DFT results

We ran r2SCAN meta-GGA on langasite-type Ba3O14P2TeZn3 and found that its average net Bader charge per Ba atom is 1.67 e, its average net Bader charge per Zn atom is 1.36 e, its average net Bader charge per P atom is 3.86 e, its average net Bader charge per Te atom is 3.43 e and its average net Bader charge per O atom is -1.45 e.

When MgHf3Ru4 in P4/mmm is calculated with r2SCAN meta-GGA, the average net Bader charge per Mg atom is 1.57 e, the average net Bader charge per Hf atom is 1.55 e and the average net Bader charge per Ru atom is -1.56 e.

We ran r2SCAN meta-GGA on FePd14V in P4/mmm, No. 123 and found that its average net Bader charge per V atom is 1.31 e, its average net Bader charge per Fe atom is 0.88 e and its average net Bader charge per Pd atom is -0.16 e.

We ran r2SCAN meta-GGA on Pd3AuSn2 in Pmc21 and found that its average net Bader charge per Pd atom is -0.37 e, its average net Bader charge per Au atom is -0.42 e and its average net Bader charge per Sn atom is 0.77 e.

We ran r2SCAN meta-GGA on CaMgSi in P21/m and found that its average net Bader charge per Ca atom is 1.35 e, its average net Bader charge per Mg atom is 1.47 e and its average net Bader charge per Si atom is -2.82 e.

When FOY in Pbca, No. 61 is calculated with r2SCAN meta-GGA, the average net Bader charge per Y atom is 2.29 e, the average net Bader charge per O atom is -1.44 e and the average net Bader charge per F atom is -0.85 e.

When Ge4Nb3Y2 in Pnma, No. 62 is calculated with r2SCAN meta-GGA, the average net Bader charge per Y atom is 1.58 e, the average net Bader charge per Nb atom is 0.76 e and the average net Bader charge per Ge atom is -1.36 e.

We ran r2SCAN meta-GGA on FeMg3Pd12 in P4/mmm, No. 123 and found that its average net Bader charge per Mg atom is 1.62 e, its average net Bader charge per Fe atom is 0.86 e and its average net Bader charge per Pd atom is -0.48 e.

We ran r2SCAN+rVV10 on C11H11N3 in C2, No. 5 and found that its average net Bader charge per C atom is 0.19 e, its average net Bader charge per H atom is 0.17 e and its average net Bader charge per N atom is -1.31 e.

We ran r2SCAN+rVV10 on CaSe3Zr in Pnma, No. 62 and found that its average net Bader charge per Ca atom is 1.53 e, its average net Bader charge per Zr atom is 2.05 e and its average net Bader charge per Se atom is -1.19 e.

When K3La2ScSe6 in C2/m, No. 12 is calculated with r2SCAN+rVV10, the average net Bader charge per K atom is 0.80 e, the average net Bader charge per La atom is 1.85 e, the average net Bader charge per Sc atom is 1.84 e and the average net Bader charge per Se atom is -1.32 e.

When BaSr2Zn6 in P6/mmm, No. 191 is calculated with r2SCAN meta-GGA, the average net Bader charge per Ba atom is 1.16 e, the average net Bader charge per Sr atom is 1.36 e and the average net Bader charge per Zn atom is -0.64 e.

We ran r2SCAN meta-GGA on Ga4MoRu5 in P4/mmm, No. 123 and found that its average net Bader charge per Mo atom is 0.77 e, its average net Bader charge per Ru atom is -0.59 e and its average net Bader charge per Ga atom is 0.55 e.

We ran r2SCAN meta-GGA on AgSc5Zn4 in P4/mmm, No. 123 and found that its average net Bader charge per Sc atom is 1.47 e, its average net Bader charge per Ag atom is -1.54 e and its average net Bader charge per Zn atom is -1.45 e.

When CaS4TaTl in P21/m, No. 11 is calculated with r2SCAN+rVV10, the average net Bader charge per Tl atom is 0.70 e, the average net Bader charge per Ca atom is 1.55 e, the average net Bader charge per Ta atom is 2.03 e and the average net Bader charge per S atom is -1.07 e.

We ran r2SCAN meta-GGA on RuV3W2 in P4/mmm, No. 123 and found that its average net Bader charge per V atom is 0.87 e, its average net Bader charge per W atom is -0.71 e and its average net Bader charge per Ru atom is -1.17 e.

We ran r2SCAN+rVV10 on KCaAsCl6 in P312 and found that its average net Bader charge per K atom is 0.87 e, its average net Bader charge per Ca atom is 1.59 e, its average net Bader charge per As atom is 1.38 e and its average net Bader charge per Cl atom is -0.64 e.

When NaO4Rb3Ti in P21/c, No. 14 is calculated with r2SCAN meta-GGA, the average net Bader charge per Rb atom is 0.82 e, the average net Bader charge per Na atom is 0.86 e, the average net Bader charge per Ti atom is 2.14 e and the average net Bader charge per O atom is -1.37 e.

When CaMgN3Ta in P21/m, No. 11 is calculated with r2SCAN meta-GGA, the average net Bader charge per Ca atom is 1.43 e, the average net Bader charge per Mg atom is 1.72 e, the average net Bader charge per Ta atom is 2.54 e and the average net Bader charge per N atom is -1.89 e.

We ran r2SCAN+rVV10 on AcNa3Np2Te6 in C2/m, No. 12 and found that its average net Bader charge per Na atom is 0.86 e, its average net Bader charge per Ac atom is 1.89 e, its average net Bader charge per Np atom is 1.68 e and its average net Bader charge per Te atom is -1.30 e.

We ran r2SCAN+rVV10 on Rb2(OH)Br in P21/m and found that its average net Bader charge per Rb atom is 0.84 e, its average net Bader charge per O atom is -1.34 e, its average net Bader charge per H atom is 0.49 e and its average net Bader charge per Br atom is -0.83 e.

We ran r2SCAN meta-GGA on AuRhSr2 in Amm2, No. 38 and found that its average net Bader charge per Sr atom is 1.30 e, its average net Bader charge per Rh atom is -1.34 e and its average net Bader charge per Au atom is -1.27 e.

We ran r2SCAN meta-GGA on CuMoPt14 in P4/mmm, No. 123 and found that its average net Bader charge per Mo atom is 1.33 e, its average net Bader charge per Pt atom is -0.13 e and its average net Bader charge per Cu atom is 0.50 e.

We ran r2SCAN+rVV10 on Cr2InTe8V2 in Imm2, No. 44 and found that its average net Bader charge per In atom is 0.77 e, its average net Bader charge per Cr atom is 0.99 e, its average net Bader charge per V atom is 1.16 e and its average net Bader charge per Te atom is -0.63 e.

When Sb5SiY10 in Pmc21, No. 26 is calculated with r2SCAN+rVV10, the average net Bader charge per Y atom is 1.32 e, the average net Bader charge per Si atom is -2.56 e and the average net Bader charge per Sb atom is -2.08 e.

When AsBi2Sc4Te in P2/m, No. 10 is calculated with r2SCAN+rVV10, the average net Bader charge per Sc atom is 1.57 e, the average net Bader charge per Bi atom is -1.52 e, the average net Bader charge per As atom is -1.84 e and the average net Bader charge per Te atom is -1.41 e.

We ran r2SCAN meta-GGA on AgSnSr in Pnma, No. 62 and found that its average net Bader charge per Sr atom is 1.37 e, its average net Bader charge per Ag atom is -0.68 e and its average net Bader charge per Sn atom is -0.69 e.

We ran r2SCAN meta-GGA on Co9ScZr2 in R-3m, No. 166 and found that its average net Bader charge per Sc atom is 1.60 e, its average net Bader charge per Zr atom is 1.45 e and its average net Bader charge per Co atom is -0.50 e.

We ran r2SCAN meta-GGA on AuCoSe3Sn in Cmcm, No. 63 and found that its average net Bader charge per Co atom is 0.64 e, its average net Bader charge per Au atom is -0.17 e, its average net Bader charge per Sn atom is 1.04 e and its average net Bader charge per Se atom is -0.51 e.

When AuK3Sn4 in Pmmn, No. 59 is calculated with r2SCAN meta-GGA, the average net Bader charge per K atom is 0.78 e, the average net Bader charge per Au atom is -0.92 e and the average net Bader charge per Sn atom is -0.36 e.

We ran r2SCAN meta-GGA on LiPtF6 in R-3 and found that its average net Bader charge per Li atom is 0.93 e, its average net Bader charge per Pt atom is 2.33 e and its average net Bader charge per F atom is -0.54 e.

When Y4Pd15Sb in P4/mmm is calculated with r2SCAN meta-GGA, the average net Bader charge per Y atom is 1.74 e, the average net Bader charge per Pd atom is -0.51 e and the average net Bader charge per Sb atom is 0.67 e.